r2SCAN+rVV10 gives MoOCl4 adsorbed on hydroxylated monoclinic ZrO2(-111), with 4.5 bridging OH per nm² (coverage 0.75 per nm², intact) (remark: a bond of the surface opens) a deformation energy of the surface of 2.02 eV, an adsorbate distortion energy of 3.38 eV, an interaction energy between the deformed adsorbate and the deformed surface of -7.84 eV, a nonlocal dispersion contribution to the adsorption energy of -0.61 eV, a change in vibrational zero-point energy (ZPE) due to adsorption of 0.03 eV and a maximum adsorbate vibrational wavenumber (harmonic approximation) of 978 cm-1.

r2SCAN+rVV10 predicts that the NF₃/amorphous SiO₂ adsorption system, dried surface with strained, exposed silicon and 1.4 free OH per nm² (coverage 0.69 per nm², intact) (remark: one small patch, and a learned potential made the glass; the surface is metastable, as it has a lower form; at best metastable, as a reacted form is lower in r2SCAN+rVV10) has a deformation energy of the surface of 0.01 eV, an adsorbate distortion energy of 0.00 eV, an interaction energy between the deformed adsorbate and the deformed surface of -0.37 eV, a nonlocal dispersion contribution to the adsorption energy of -0.25 eV, a change in vibrational zero-point energy (ZPE) due to adsorption of 0.02 eV and a maximum adsorbate vibrational wavenumber (harmonic approximation) of 1045 cm-1.

r2SCAN+rVV10 gives AlMe3 adsorbed on Si(111), with one CH3 on each top Si atom (coverage 0.87 per nm², intact) a deformation energy of the surface of 0.01 eV, an adsorbate distortion energy of 0.03 eV, an interaction energy between the deformed adsorbate and the deformed surface of -0.50 eV and a nonlocal dispersion contribution to the adsorption energy of -0.26 eV.

r2SCAN+rVV10 gives CH₃ adsorbate on a fluorinated m-HfO₂(1̄11) slab, 18.3 F atoms/nm² (coverage 0.76 per nm², intact) (remark: the surface is metastable, as it has a lower form) a deformation energy of the surface of 0.10 eV, an adsorbate distortion energy of 0.02 eV, an interaction energy between the deformed adsorbate and the deformed surface of -0.44 eV, a nonlocal dispersion contribution to the adsorption energy of -0.16 eV, a change in vibrational zero-point energy (ZPE) due to adsorption of 0.09 eV and a maximum adsorbate vibrational wavenumber (harmonic approximation) of 3294 cm-1.